In2GeGa2Te5 in Cm, aluminum-for-gallium substitution (Al_Ga) (site 2 of 2), sublattice concentration 1/6
functional: r2SCAN
DOS near EF (about ±0.4 eV): 0.342 states/eV per atom

Nb3WSi2C6 in P3m1, Ga substituting for Si (site 1 of 2), 1 in 6
functional: r2SCAN
DOS near EF (about ±0.4 eV): 0.391 states/eV per atom

Ru2O5 in C2/c, P substituting for O (site 2 of 3), 1 in 20
functional: r²SCAN+D3(BJ)
DOS near EF (about ±0.4 eV): 0.604 states/eV per atom

Sr3Pd8Au in C2/m, neutral strontium vacancy (V_Sr) (16-fold site), periodic cell with 36 atoms
functional: PBEsol
DOS near EF (about ±0.4 eV): 0.686 states/eV per atom

Ti3Ir2NiInAl2 in Amm2, neutral aluminum antisite on the iridium site (Al_Ir), periodic cell with 27 atoms
functional: r2SCAN
DOS near EF (about ±0.4 eV): 0.428 states/eV per atom

MoSi2-type Au2Al
functional: HSE06
DOS near EF (about ±0.4 eV): 0.206 states/eV per atom

V6RhCu in Pm-3, neutral O interstitial, 32-atom cell
functional: PBEsol
DOS near EF (about ±0.4 eV): 1.033 states/eV per atom

BaZnGa in Pnma, neutral native zinc interstitial (Zn_i), periodic cell with 24 atoms
functional: PBEsol
DOS near EF (about ±0.4 eV): 0.533 states/eV per atom

BiSbAs2 in Pm, germanium-for-arsenic substitution (Ge_As) (next to 2 Bi and 4 Sb), sublattice concentration 1/16
functional: PBEsol
DOS near EF (about ±0.4 eV): 0.221 states/eV per atom

TiAgZn6 in P4/mmm, zirconium-for-titanium substitution (Zr_Ti), sublattice concentration 1/4
functional: PBEsol
DOS near EF (about ±0.4 eV): 0.354 states/eV per atom

TaPd2 in Immm, platinum-for-palladium substitution (Pt_Pd), sublattice concentration 1/18
functional: PBEsol
DOS near EF (about ±0.4 eV): 0.580 states/eV per atom

ordered Ta0.5Nb0.5Ru2Rh in Pmm2
functional: HSE06
DOS near EF (about ±0.4 eV): 0.720 states/eV per atom